a collision-limit estimate on ωB97M(2)//PBE0-D3(BJ) with Lindemann falloff predicts that the gas-phase reaction SiI3N(C(CH3)(NCH(CH3)2))(CH(CH3)2) → SiI2N(C(CH3)(NCH(CH3)2))(CH(CH3)2) + I (remark: not checked against measurements) has an upper-limit log10 k (k in s⁻¹) at 300 °C with 100 Pa of N₂ as bath gas of -6.2.
a collision-limit estimate on r²SCAN-D4//PBE0-D3(BJ) with Lindemann falloff gives the gas-phase reaction WOF4 → WF4 + O (remark: not checked against measurements; the products need a change of spin) an upper-limit log10 k (k in s⁻¹) at 300 °C with 100 Pa of N₂ as bath gas of -48.3.